First-principles data

At the PET-OMAD-S (machine-learned potential) level, AlGa5N6 (space group R3, rhombohedral) shows a Voigt–Reuss–Hill shear modulus of 103.3 GPa, a Young's modulus (Voigt–Reuss–Hill average) of 261.3 GPa, a single-crystal elastic constant C11 of 335.7 GPa, a single-crystal elastic constant C12 of 130.4 GPa, a single-crystal elastic constant C13 of 90.53 GPa and a single-crystal elastic constant C33 of 369.7 GPa.
According to MACE-MPA-0 (machine-learned potential), Zn9Li (space group P4/mmm) (remark: doubtful: the cell is unstable against strain in DFT) has a Voigt–Reuss–Hill shear modulus of 8.41 GPa, a Young's modulus (Voigt–Reuss–Hill average) of 24.01 GPa, a single-crystal elastic constant C11 of 71.53 GPa, a single-crystal elastic constant C12 of 53.01 GPa, a single-crystal elastic constant C13 of 42.73 GPa and a single-crystal elastic constant C33 of 74.90 GPa.
According to MACE-MPA-0 (machine-learned potential), Ta2Si3C5 (space group P3m1, trigonal) has a Voigt–Reuss–Hill shear modulus of 73.85 GPa, a Young's modulus (Voigt–Reuss–Hill average) of 194.7 GPa, a single-crystal elastic constant C11 of 304.3 GPa, a single-crystal elastic constant C12 of 115.6 GPa, a single-crystal elastic constant C13 of 120.0 GPa and a single-crystal elastic constant C33 of 286.2 GPa.
At the PET-MAD-S 1.6+D3(BJ) (machine-learned potential) level, Ba2AgSb (space group R3m, rhombohedral) shows a Voigt–Reuss–Hill shear modulus of 10.83 GPa, a Young's modulus (Voigt–Reuss–Hill average) of 28.53 GPa, a single-crystal elastic constant C11 of 41.70 GPa, a single-crystal elastic constant C12 of 22.17 GPa, a single-crystal elastic constant C13 of 16.65 GPa and a single-crystal elastic constant C33 of 40.32 GPa.
At the SevenNet-l3i5 (machine-learned potential) level, NaBSiS4 (space group I-4, tetragonal) shows a Voigt–Reuss–Hill shear modulus of 18.42 GPa, a Young's modulus (Voigt–Reuss–Hill average) of 48.18 GPa, a single-crystal elastic constant C11 of 75.30 GPa, a single-crystal elastic constant C12 of 26.24 GPa, a single-crystal elastic constant C13 of 30.88 GPa and a single-crystal elastic constant C33 of 53.34 GPa.
According to MACE-MPA-0 (machine-learned potential), PtSeO4 (space group I-4) has a Voigt–Reuss–Hill shear modulus of 25.58 GPa, a Young's modulus (Voigt–Reuss–Hill average) of 63.77 GPa, a single-crystal elastic constant C11 of 126.3 GPa, a single-crystal elastic constant C12 of -0.19 GPa, a single-crystal elastic constant C13 of 24.02 GPa and a single-crystal elastic constant C33 of 49.91 GPa.
At the PET-OMat-S (machine-learned potential) level, Y4Se3S3 (space group Pmc21) shows a Voigt–Reuss–Hill shear modulus of 32.43 GPa, a Young's modulus (Voigt–Reuss–Hill average) of 83.22 GPa, a polycrystalline Poisson's ratio ν (Hill average) of 0.283, a polycrystalline longitudinal sound velocity of 4.679 km/s, a v_t (polycrystal) of 2.574 km/s and an elastic Debye temperature θ_D of 298.8 K.
According to SevenNet-l3i5 (machine-learned potential), LiNa2CuO2 (space group I4/mmm) has a Voigt–Reuss–Hill shear modulus of 24.43 GPa, a Young's modulus (Voigt–Reuss–Hill average) of 62.04 GPa, a single-crystal elastic constant C11 of 67.96 GPa, a single-crystal elastic constant C12 of 16.82 GPa, a single-crystal elastic constant C13 of 16.68 GPa and a single-crystal elastic constant C33 of 216.7 GPa.
At the HSE level, K2AuBr3Cl (space group Amm2, orthorhombic) shows a Voigt–Reuss–Hill shear modulus of 5.92 GPa, a Young's modulus (Voigt–Reuss–Hill average) of 15.10 GPa, a maximum zone-centre phonon frequency ω_max of the modelled cell of 236.9 cm-1, a mixing enthalpy with respect to P4/mmm K2AuBr4 and P4/mmm K2AuCl4 of -0.196 meV atom⁻¹, a polycrystalline Poisson's ratio ν (Hill average) of 0.277 and a polycrystalline longitudinal sound velocity of 2.240 km/s.
At the LDA level, ordered In0.75Ga0.25Sb (space group P-4m2, tetragonal) shows a Voigt–Reuss–Hill shear modulus of 24.26 GPa, a Young's modulus (Voigt–Reuss–Hill average) of 62.35 GPa, a single-crystal elastic constant C11 of 84.18 GPa, a single-crystal elastic constant C12 of 23.00 GPa, a single-crystal elastic constant C13 of 37.29 GPa and a single-crystal elastic constant C33 of 71.17 GPa.
At the SevenNet-0 (machine-learned potential) level, Nb2NiSi2 (space group Immm, orthorhombic) shows a Voigt–Reuss–Hill shear modulus of 61.39 GPa, a Young's modulus (Voigt–Reuss–Hill average) of 166.7 GPa, a polycrystalline Poisson's ratio ν (Hill average) of 0.358, a polycrystalline longitudinal sound velocity of 6.340 km/s, a v_t (polycrystal) of 2.983 km/s and an elastic Debye temperature θ_D of 410.1 K.
Measurements on C (diamond, Fd-3m) find a shear modulus of 511.1 GPa (single crystal, unrelaxed, resolved on {111}<110> slip system, from measured elastic constants) and a Young's modulus of 1141 GPa (natural diamond). According to GGA-PBEsol, lonsdaleite (C) (space group P63/mmc) has a Voigt–Reuss–Hill shear modulus of 532.6 GPa, a Young's modulus (Voigt–Reuss–Hill average) of 1147 GPa, a single-crystal elastic constant C11 of 1217 GPa, a single-crystal elastic constant C12 of 108.4 GPa, a single-crystal elastic constant C13 of 19.13 GPa and a single-crystal elastic constant C33 of 1337 GPa.